Calculated properties

the reaction Mo((CH3)3CN)2* → Mo((CH3)3CN)* + (CH3)3CN* on Mo/N-terminated β-Mo2N(001) by harmonic transition-state theory on optB88-vdW//rev-vdW-DF2 (remark: the same calculation in rev-vdW-DF2 missed its lab check on barriers; the program warned about an electronic state) -> log₁₀ of the forward rate constant kf (s⁻¹) at 200 °C -4.9, log₁₀ of the forward rate constant kf (s⁻¹) at 300 °C -1.7, log₁₀ of the forward rate constant kf (s⁻¹) at 400 °C 0.5, log10 of the reverse reaction rate per site in s⁻¹ at unit coverages and 300 °C 8.4
amorphous In-Ga-Zn oxide (In:Ga:Zn = 1:3:2), O atom (bonded to 1 Ga and 2 Zn; 3.07 Å from the defect) at an O vacancy with one H 2.2 Å away (charge -1; as H on metal; the missing O was bonded to 3 Ga; the metals nearest to the vacant site are Ga at 1.6 Å, Ga at 1.6 Å, Ga at 2.5 Å, Ga at 3.2 Å and Ga at 3.3 Å) by LAK on r2SCAN geometries (remark: such values missed their lab check; a learned potential made the glass; metals trap two of the electrons, and in HSE06 such forms are almost never as stable as charge +1) -> C_Q(¹⁷O) 4.06 MHz